DFT results

At the r2SCAN with hybrid band edges level, the GaN/Ga₀.₆Mg₀.₄O₁.₁₁N₀.₁₂ interface (remark: a learned potential made the glass) shows a valence-band offset (GaN minus Ga₀.₆Mg₀.₄O₁.₁₁N₀.₁₂) of 0.775 eV.
At the r2SCAN+rVV10 level, Pd(001) on LaAlO3(10−14) (rhombohedral perovskite structure) shows a metal–substrate distance of 1.74 Å.
At the HSE06 + SOC level, a HgZnTe (Hg fraction 0.25)/GaSb heterostructure on a (110) GaSb substrate shows a valence-band offset (Hg₀.₂₅Zn₀.₇₅Te minus GaSb) of -0.519 eV, a computed band gap of Hg₀.₂₅Zn₀.₇₅Te of 1.288 eV and a computed band gap of GaSb of 0.593 eV.
According to r2SCAN+rVV10 with HSE06 band edges, the cubic Cu₂O (110)/cubic BAs (110) interface has a valence-band offset (Cu₂O minus BAs) of -0.36 eV and a conduction-band offset (Cu₂O minus BAs) of -0.16 eV.
At the r2SCAN+rVV10 level, cubic Pd₃Sn (111) deposited on rhombohedral Sb (0001) shows a W_sep of 1.29 J/m^2, a minimum atom–atom distance between film and substrate of 2.56 Å and a Φ(Pd₃Sn) − Φ(Sb) of 0.43 eV.
At the r2SCAN with HSE06 band edges level, ScSi/c-BN (110) (remark: this method failed its lab check) shows an n-SBH of 2.64 eV and a p-SBH of 3.14 eV.
At the r2SCAN+rVV10 level, Pmmn CuTe(001) on I41/a BaWO4(001) (remark: this method failed a lab check: work of separation) shows a W_sep of 0.30 J/m^2.
At the r2SCAN+rVV10 level, Fd-3m LaRh2(111) on Cmc21 Si2N2O(110) shows a minimum atom–atom distance between film and substrate of 2.31 Å and an interfacial dipole energy of -1.96 eV.
At the r2SCAN+rVV10 level, the tetragonal AgGaS₂ (110)/cubic GaP (110) interface (remark: this method missed its lab check) shows a valence-band offset (AgGaS₂ minus GaP) of -0.14 eV and a conduction-band offset (AgGaS₂ minus GaP) of -0.34 eV.
According to r2SCAN+rVV10, cubic ScSb (100) deposited on cubic ZnSe (110) (remark: this method failed a lab check: work of separation) has a W_sep of 0.31 J/m^2.
At the r²SCAN level, crystalline MoZrC₂/Al₂O₃ (remark: a learned potential made the glass; this method failed its lab check) shows an EWF of 3.816 eV.
At the r2SCAN+rVV10 with HSE06 band edges level, the trigonal HfS₂ (0001)/cubic SrF₂ (111) interface shows a valence-band offset (HfS₂ minus SrF₂) of 2.82 eV and a conduction-band offset (HfS₂ minus SrF₂) of -4.40 eV.
At the dielectric-dependent PBE0 level, amorphous Mg0.7Tb0.3O1.15 on GaN (remark: a learned potential made the glass; 4f levels left out) shows a computed insulator band gap of 5.495 eV.
At the r2SCAN+rVV10 level, cubic BaZrO₃ (100) deposited on hexagonal WN (101̄0) (remark: it rests on a soft mode; this method missed its lab check) shows an out-of-plane static εr of the film of 48.9.
At the r2SCAN+rVV10 level, Pnma PtSi(011) on R-3m YOF(01-12) shows a minimum atom–atom distance between film and substrate of 1.70 Å and an interfacial dipole energy of 1.97 eV.
At the r2SCAN+rVV10 level, orthorhombic Rb₂Se₃ (110) deposited on rhombohedral YOF (0001) shows a W_sep of 0.29 J/m^2, a minimum atom–atom distance between film and substrate of 2.76 Å and an interfacial dipole energy of -0.31 eV.
According to r²SCAN, Zn on ZnO(0001) has an interfacial energy σ of 0.69 J/m^2.
At the r2SCAN+rVV10 with HSE06 band edges level, ML phosphorene/NbSe₂ (remark: this method failed a lab check: a barrier's change between two contacts, against spectra) shows an n-SBH of 1.316 eV and a p-SBH of 0.201 eV.
According to HSE06, interfacial gallium impurity on silicon lattice sites, NiSi(001) on Si(001) (1.12×10¹⁴ cm⁻²) (remark: the contact is strongly strained; an idealized interface; the same calculation in r2SCAN failed its lab check) has an energy on the substitutional site in the interior of Si relative to the main interface site of 1.47 eV, an energy for Si-site substitution in the third atomic layer of Si with respect to the main interfacial site of 0.93 eV, an E_rel (Si site, NiSi atomic layer 2, main interface site = 0) of 0.00 eV and an energy for Si-site substitution in the NiSi interior with respect to the main interfacial site of 0.55 eV.
According to a dielectric-dependent hybrid + SOC, a SrSn₀.₇₅Ge₀.₂₅O₃/CaTiO₃ heterostructure on a (001) SrTiO₃ substrate (remark: this method failed a lab check: barrier for electrons) has a conduction-band offset (CaTiO₃ minus SrSn₀.₇₅Ge₀.₂₅O₃) of 0.290 eV.
According to r2SCAN+rVV10, tetragonal AlGaAs₂ (100) [zincblende (110)] deposited on cubic GaP (110) has a W_sep of 2.08 J/m^2, a d_min across the interface of 2.35 Å and a dipole at the interface of -0.18 eV.
At the r2SCAN+rVV10 level, orthorhombic Cu₂SnTe₃ (101) deposited on cubic NiSi₂ (111) shows a W_sep of 1.13 J/m^2, a minimum atom–atom distance between film and substrate of 2.40 Å and a Φ(Cu₂SnTe₃) − Φ(NiSi₂) of -0.14 eV.
At the r2SCAN+rVV10 with HSE06 band edges level, a TaN (101̄0) [P6̄m2] contact to orthorhombic LiC (101) (remark: this method failed a lab check: a barrier's change between two metals on one substrate) shows an n-SBH of 3.55 eV and a p-SBH of 1.09 eV.
According to r²SCAN, crystalline Ir₃Nb/ZrO₂, interfacial oxygen 7 nm⁻² (remark: a learned potential made the glass) has a separated-electrode WF of 5.648 eV and a work per unit area to separate the interface without relaxation of 3.023 J/m^2.
According to r2SCAN+rVV10, cubic La₂O₃ (110) deposited on W (110) [Im3̄m] (remark: this method missed its lab check) has an out-of-plane static permittivity of the film's bulk crystal of 16.6 and an optical dielectric constant of the film's bulk crystal along the film normal of 4.03.
At the r²SCAN level, Nb3Be on amorphous SiO2 (remark: a learned potential made the glass) shows an EWF of 4.109 eV and a separated-electrode WF of 3.862 eV.
At the r2SCAN+rVV10 with HSE06 band edges level, Amm2 BaTiO3(010) on F-43m ZnS(100) shows a valence-band offset (BaTiO₃ minus ZnS) of -1.10 eV and a conduction-band offset (BaTiO₃ minus ZnS) of -0.99 eV.
At the r²SCAN level, the 4H-SiC/La₀.₆Si₀.₄O₁.₄₆N₀.₁₆ interface (remark: a learned potential made the glass) shows a dielectric film density of 4.955 g/cm3 and an ε_inf (insulator) of 3.575.
According to r2SCAN+rVV10 with HSE06 band edges, the orthorhombic Si₂CN₄ (100)/cubic SrF₂ (110) interface has a valence-band offset (Si₂CN₄ minus SrF₂) of 3.17 eV and a conduction-band offset (Si₂CN₄ minus SrF₂) of -0.14 eV.
At the r2SCAN+rVV10 level, hexagonal TiB₂ (101̄1) deposited on rhombohedral Ga₂O₃ (0001) (remark: this method failed a lab check: work of separation) shows a W_sep of 1.59 J/m^2.
At the r2SCAN+rVV10 with HSE06 band edges level, Fe(110) on Pb-ended PbTiO3(100) (tetragonal perovskite structure) shows an n-SBH of 0.83 eV.
According to r2SCAN+rVV10, tetragonal MnIr (101) deposited on hexagonal BeO (101̄0) has a minimum atom–atom distance between film and substrate of 2.00 Å and an interfacial dipole energy of 0.84 eV.